DFT results

crystal  system  method  remark  s-projected atomic spin population (PAW sphere) [electrons]  n$_p$↑ − n$_p$↓ within the atomic PAW sphere [electrons]  d-orbital spin population in the atom's PAW sphere [electrons]
amorphous Ga-Zn oxide (Ga:Zn = 1:1)  Zn atom (neighbours O at 1.92, 1.95, 2.01 and 2.07 Å; nearest metal Zn at 2.73 Å; 4.29 Å from the defect) at interstitial H (charge 0; as H on metal; nearest metals Zn at 1.7 Å, Zn at 1.8 Å, Ga at 3.2 Å, Ga at 3.3 Å and Ga at 3.3 Å)  HSE06 on r2SCAN geometries  a learned potential made the glass; the structure isn't a minimum in HSE06; this form is never the stable one in HSE06  -0.001  0.000  0.003
amorphous Ga-Zn mixed oxide with a molar Ga-to-Zn ratio of 1:2  Ga atom (neighbours O at 1.83, 1.86, 1.86 and 1.90 Å; nearest metal Ga at 3.00 Å; 2.71 Å from the defect) at interstitial H (charge 0; as H on metal; nearest metals Zn at 1.7 Å, Ga at 1.9 Å, Ga at 2.7 Å, Zn at 2.9 Å and Ga at 2.9 Å)  r²SCAN  a learned potential made the glass; the structure isn't a minimum in HSE06; this form is never the stable one in HSE06  -0.001  -0.002  0.000